Calculated properties

Compound, Symmetry, Case, Method, Remark, Result
a-SiO2 (4.1 OH/nm²), -, "reaction [C2H2O2]H* + RuO4 → [C2H2O2]ORuO2(OH)* at a full inhibitor layer of acetic acid (bound by AcOH + OH* → C2H3O2* + H2O; 3.4 per nm²), 1.45 nm² supercell, gas pressure 10 Pa", transition-state theory on HSE06-D3(BJ)//r2SCAN+rVV10, not checked against measurements; one patch of a glass that a learned potential made; the slab has a lower form; with estimated vibrations, "E_a(from adsorbed state, 250 °C) in the Arrhenius rate law 1.38 eV; log10 of the rate constant from the adsorbed state in s⁻¹ at 250 °C -2.0; log10 of the reverse rate constant in s⁻¹ at 250 °C -13.4; log10 of the reactive sticking coefficient at 250 °C -12.9"
Ti(HI)NI on the mixed nitrogen/titanium-terminated TiN (100) surface, -, -, rev-vdW-DF2, -, net Bader charge of the adsorbate -0.51 e; ΔΦ_ads at an area of 1.07 nm² per adsorbate 0.85 eV; wavenumber of the stiffest harmonic adsorbate mode 1432 cm-1
molybdenum, Im-3m, "carbon atoms inserted at random interstitial positions, 3.0 defects per 100 lattice sites", DFT (PBEsol), -, mass per unit volume 10.3 g/cm³; volume change relative to the perfect crystal with the same number of lattice sites (uncertainty at least 0.5 percentage points) 1.6 %
H-terminated 4H-SiC(0001), -, "neutral O atom on C's site, simulation cell of area 0.98 nm²", r2SCAN+rVV10, "includes a rearrangement of the surface; its k-points omit Γ, so the gap may be too wide", calculated gap of the thin slab with its surface states (with O in the sixth atomic layer) 0.92 eV
C/O co-substituted wurtzite-type AlN with anion fractions x_C = 4.17% and x_O = 4.17%, -, "relaxed lattice, Al48C2N44O2 simulation cell, single ferroelectric domain", DFT (r2SCAN), not checked against measurements, elastic stiffness C11 397 GPa; elastic stiffness C12 136 GPa; elastic stiffness C13 105 GPa; elastic stiffness C33 365 GPa; elastic stiffness C44 120 GPa
"fluorinated β-Ga2O3(010), with 11.6 F per nm²", -, "ligand transfer F* + SiBr4 → Br* + SiFBr3, which hands Br to a top Ga atom (originally bonded to 3 F and 2 O), 1.37 nm² cell", RPBE//r2SCAN+rVV10, "r2SCAN+rVV10 missed its lab check on barriers; the saddle covers only part of the step; the surface is metastable, as it has a lower form", activation barrier relative to the adsorbed state 0.65 eV; energy of the transition state relative to the isolated reactants 1.29 eV; reverse barrier height referenced to the adsorbed products 1.50 eV; overall barrier including desorption (largest rise from any state to a later one) 1.32 eV
reduced-density amorphous InGaZnO4 (ρ = 4.75 g cm⁻³), -, "O atom (bonded to 2 In and 2 Zn; 3.31 Å from the defect) at interstitial H (charge +1; as a hydroxyl; nearest metals Zn at 2.4 Å, In at 2.5 Å, Zn at 2.8 Å, Zn at 2.9 Å and Ga at 3.2 Å)", DFT (r2SCAN), such values missed their lab check; a learned potential made the glass; includes a lasting rearrangement of the glass, C_Q(¹⁷O) -2.79 MHz; electric field gradient asymmetry parameter 0.73
wurtzite GaN, P63mc, "interstitial W, net spin 2 μB at charge +2 and 1 μB at charge +1, in a metastable form at charge +2", DFT (r2SCAN), -, "generalised configuration coordinate offset ΔQ between the +2 and +1 charge states 8.03 amu^½ Å; max. atomic displacement, +2/+1 0.45 Å"
aluminum, Fm-3m, "Pt_Al at the 1/2⟨110⟩ edge dislocation, b = 1/2⟨110⟩, line direction ⟨112⟩, slip plane (111), defect spacing of 9.8 Å along the line", DFT (PBEsol), -, bulk value of the shortest Pt bond length 2.79 Å; Löwdin charge of Pt in the bulk 0.47 e
"vacancy-compensated La-doped Pca2₁ HfO2, La on 6.25% of cation sites and vacancies on 1.56% of O sites", -, "biaxially strained (-3%) (001) film, one Hf30La2O63 special quasi-random supercell, monodomain state, direction 1 the long axis and direction 3 the polar axis, with P measured from fluorite", r2SCAN+rVV10, not checked against measurements, elastic stiffness C44 95 GPa; elastic stiffness C55 100 GPa; elastic stiffness C66 143 GPa
cation-deficient wurtzite Zn0.67Mg0.33O with 6.25% of cation sites vacant to compensate Ga on 12.5% of cation sites, -, "no applied stress, one quasirandom Zn23Mg16Ga6O48 supercell, single-domain homogeneous reversal by way of the h-BN-type structure", DFT (LDA), the same calculation in r2SCAN+rVV10 missed its lab check; real films switch at far lower fields, "intrinsic E_c from the steepest slope of the path (forward) 6.7 MV/cm; intrinsic coercive field from the maximum slope of the switching path, backward 4.8 MV/cm"
clean (111) surface of rhodium, -, "C atom (bonded to 3 H and N; one of 8 alike) of intact adsorbed Zr(NMe2)4, surface concentration Γ = 1.01 nm⁻²", r2SCAN ΔSCF on r2SCAN+rVV10 geometries, "its lab check passed, but had no case like this", "C 1s binding energy (referenced to the Fermi level, calibrated to one measured line) 285.39 eV"
monocation [VO2(C3H4O4)(H2O)3]⁺ in water solution, -, "distorted octahedral, singlet, ligand bound by 1 carboxyl O, protonated at carboxyl O ×2; ligand, in any protonation state: malonate", ωB97M-V/SMD//B3LYP-D4 with no outer waters, -, HOMO energy level (E_HOMO) -10.797 eV; lowest unoccupied molecular orbital (LUMO) energy (state may be diffuse) -0.348 eV; ΔE_solv (continuum model) -371.9 kJ mol⁻¹; electric dipole moment μ (centre-of-mass origin) 14.90 D
Se + W system (two neutral atoms in free space), -, "Φ = V/V_C, with V_C the bare-nucleus Coulomb repulsion, lowest electronic state found", scalar-relativistic r2SCAN, not checked against measurements, screening function of the repulsive pair potential at 0.35 Å 0.0833; screening function of the repulsive pair potential at 0.4 Å 0.0648; screening function of the repulsive pair potential at 0.45 Å 0.0514; screening function of the repulsive pair potential at 0.5 Å 0.0410; screening function of the repulsive pair potential at 0.6 Å 0.0257; screening function of the repulsive pair potential at 0.7 Å 0.0166
H interstitial near the amorphous Al2O3/amorphous InGaZn4O7 interface, -, "distance to interface 1 = 4.5 Å, in a-Al2O3, CN(O) = 1 at q = +1, CN(Al) = 2 at q = -1", HISS, one site in one model; shallow levels aren't counted, stable charge q between the valence and conduction band edges of a-InGaZn4O7 1 e
gas-phase dissociative ionization e⁻ + MoO2MeCl → MoO2Cl + CH3⁺ + 2 e⁻, -, -, ωB97M-V//ωB97X-D3(BJ), not checked against measurements, "E_th (thermochemical, 0 K) 12.66 eV"